Simulation summary

Formula	Symmetry	Theory	Result
MgCd(AsO4)F	C2/c	r²SCAN	oxygen 2p occupation number per atom 5.1; occupied O 2p band centre relative to the VBM -2.01 eV; fluorine 2p occupation number per atom 5.8; occupied F 2p band centre relative to the VBM -3.10 eV
Cu1 Ga5 S8	C2, #5	r²SCAN	copper 3d occupation number per atom 9.7; occupied Cu 3d band centre relative to the VBM -1.25 eV; gallium 4s occupation number per atom 1.0; occupied Ga 4s band centre relative to the VBM -8.37 eV; gallium 4p occupation number per atom 1.7; sulfur 3p occupation number per atom 4.6
In1 S1 Y3	Pnma, #62	r²SCAN+rVV10	yttrium 4d occupation number per atom 2.1; occupied Y 4d band center relative to the Fermi level -2.08 eV; indium 5s occupation number per atom 1.2; occupied In 5s band center relative to the Fermi level -5.54 eV; indium 5p occupation number per atom 2.6; occupied In 5p band center relative to the Fermi level -1.55 eV
As1 P2 S3 Th6	C2/m, #12	r²SCAN	thorium 6d occupation number per atom 2.7; thorium 5f occupation number per atom 0.6; occupied Th 5f band center relative to the Fermi level -1.98 eV; arsenic 4s occupation number per atom 1.4; occupied As 4s band center relative to the Fermi level -11.16 eV; arsenic 4p occupation number per atom 3.6
Ag2 Cl6 Cs2 Hg1	R-3m, #166	r²SCAN+rVV10	chlorine 3p occupation number per atom 5.7; occupied Cl 3p band centre relative to the VBM -2.12 eV
Hf2 N1 Ti1	Immm, #71	r²SCAN	hafnium 5d occupation number per atom 2.9; occupied Hf 5d band center relative to the Fermi level -1.95 eV; titanium 3d occupation number per atom 2.7; occupied Ti 3d band center relative to the Fermi level -1.85 eV; nitrogen 2p occupation number per atom 4.1; occupied N 2p band center relative to the Fermi level -5.55 eV
B5 Gd1 Ni1 O10	P21/c, #14	r²SCAN+U	boron 2p occupation number per atom 1.1; occupied B 2p band centre relative to the VBM -5.40 eV; oxygen 2p occupation number per atom 4.9; occupied O 2p band centre relative to the VBM -3.25 eV
La3Ga2Al4	C2/m	r²SCAN	gallium 4p occupation number per atom 2.4; occupied Ga 4p band center relative to the Fermi level -2.02 eV; aluminum 3p occupation number per atom 2.2; occupied Al 3p band center relative to the Fermi level -2.07 eV
MgCu2Ga	P63/mmc	r²SCAN	copper 3d occupation number per atom 9.8; occupied Cu 3d band center relative to the Fermi level -3.41 eV; gallium 4s occupation number per atom 1.5; occupied Ga 4s band center relative to the Fermi level -6.62 eV; gallium 4p occupation number per atom 3.0; occupied Ga 4p band center relative to the Fermi level -3.24 eV
Fe3 Ga1 Mn1	P21/m, #11	r²SCAN	gallium 4p occupation number per atom 2.8; occupied Ga 4p band center relative to the Fermi level -3.73 eV
Au9 Bi2 La1	R-3m, #166	r²SCAN	bismuth 6s occupation number per atom 2.0; occupied Bi 6s band center relative to the Fermi level -10.80 eV; bismuth 6p occupation number per atom 3.3; occupied Bi 6p band center relative to the Fermi level -3.06 eV
B20 RhGe	P213	r²SCAN	rhodium 4d occupation number per atom 8.4; occupied Rh 4d band center relative to the Fermi level -2.97 eV; germanium 4s occupation number per atom 1.4; occupied Ge 4s band center relative to the Fermi level -9.40 eV; germanium 4p occupation number per atom 2.6; occupied Ge 4p band center relative to the Fermi level -4.42 eV
C3 Ge3 Nb2 V4	C2/c, #15	r²SCAN	niobium 4d occupation number per atom 4.2; occupied Nb 4d band center relative to the Fermi level -3.60 eV; vanadium 3d occupation number per atom 3.9; occupied V 3d band center relative to the Fermi level -2.71 eV; germanium 4s occupation number per atom 1.4; occupied Ge 4s band center relative to the Fermi level -9.14 eV
Ni9 Pt2 Rh1	P4/mmm, #123	r²SCAN	nickel 3d occupation number per atom 8.7; occupied Ni 3d band center relative to the Fermi level -2.29 eV; rhodium 4d occupation number per atom 8.4; occupied Rh 4d band center relative to the Fermi level -3.10 eV; platinum 5d occupation number per atom 9.1; occupied Pt 5d band center relative to the Fermi level -3.96 eV
B4 Ir5 Pu2	Fmmm, #69	r²SCAN	plutonium 6d occupation number per atom 2.3; occupied Pu 6d band center relative to the Fermi level -3.98 eV; plutonium 5f occupation number per atom 5.4; occupied Pu 5f band center relative to the Fermi level -1.16 eV; iridium 5d occupation number per atom 7.8; occupied Ir 5d band center relative to the Fermi level -4.18 eV
Co6 Ga12 Sr1	R-3m, #166	r²SCAN	cobalt 3d occupation number per atom 8.0; occupied Co 3d band center relative to the Fermi level -1.62 eV; gallium 4s occupation number per atom 1.1; occupied Ga 4s band center relative to the Fermi level -6.44 eV; gallium 4p occupation number per atom 2.2; occupied Ga 4p band center relative to the Fermi level -3.72 eV
Ti6RhP2	P-62m	r²SCAN	titanium 3d occupation number per atom 3.0; occupied Ti 3d band center relative to the Fermi level -1.67 eV; rhodium 4d occupation number per atom 8.2; occupied Rh 4d band center relative to the Fermi level -3.65 eV; phosphorus 3p occupation number per atom 3.9; occupied P 3p band center relative to the Fermi level -4.17 eV
Ni(UO2)2(AsO4)2·12H2O	P-1, #2	r²SCAN+U+rVV10	hydrogen 1s occupation number per atom 0.4; occupied H 1s band centre relative to the VBM -6.69 eV; arsenic 4s occupation number per atom 0.5; occupied As 4s band centre relative to the VBM -8.61 eV; arsenic 4p occupation number per atom 1.1; occupied As 4p band centre relative to the VBM -5.03 eV
H2 I2 Sn1	C2/m, #12	r²SCAN+rVV10	tin 5s occupation number per atom 1.9; occupied Sn 5s band centre relative to the VBM -5.72 eV; tin 5p occupation number per atom 1.7; hydrogen 1s occupation number per atom 1.0; occupied H 1s band centre relative to the VBM -5.70 eV; iodine 5p occupation number per atom 5.2
Mg3 Pd12 Zr1	P4/mmm, #123	r²SCAN	zirconium 4d occupation number per atom 2.8; occupied Zr 4d band center relative to the Fermi level -3.09 eV; palladium 4d occupation number per atom 9.4; occupied Pd 4d band center relative to the Fermi level -2.66 eV
monoclinic Rb2KYF6	-	r²SCAN	rubidium 4p occupation number per atom 6.0; occupied Rb 4p band centre relative to the VBM -6.74 eV; potassium 3p occupation number per atom 6.0; occupied K 3p band centre relative to the VBM -8.92 eV; yttrium 4d occupation number per atom 1.0; occupied Y 4d band centre relative to the VBM -1.13 eV
Ir1 Tc3	P63/mmc, #194	r²SCAN	technetium 4d occupation number per atom 6.0; occupied Tc 4d band center relative to the Fermi level -2.84 eV; iridium 5d occupation number per atom 7.8; occupied Ir 5d band center relative to the Fermi level -3.48 eV
Mg4 Pt1 Rh1 Si2	P-6m2, #187	r²SCAN	rhodium 4d occupation number per atom 8.7; occupied Rh 4d band center relative to the Fermi level -3.12 eV; platinum 5d occupation number per atom 9.2; occupied Pt 5d band center relative to the Fermi level -4.73 eV; silicon 3p occupation number per atom 3.6; occupied Si 3p band center relative to the Fermi level -3.74 eV
Bi2 Ga2 Rb1	I4/mmm, #139	r²SCAN+rVV10	rubidium 4p occupation number per atom 6.0; occupied Rb 4p band center relative to the Fermi level -12.85 eV; gallium 4s occupation number per atom 1.3; occupied Ga 4s band center relative to the Fermi level -5.79 eV; gallium 4p occupation number per atom 1.8; bismuth 6s occupation number per atom 1.7